Simulation summary

Task: estimate the RPBE result for cubic dimagnesium silicide(111) (11.0 Å film).
Answer: EA 2.6 eV

Task: estimate the GGA-PBEsol result for substitutional carbon on the nitrogen site (CN) (site 3 of 8) in GeN$_4$Si$_2$ (space group No. 6) (1 in 16).
Answer: a-axis length 7.753 angstrom, cell parameter along the b axis 2.982 angstrom, c-axis length 7.822 angstrom, mean distance between the dopant and its 3 nearest neighbours 1.830 angstrom and ΔV/V (per-atom volumes) 1.118 %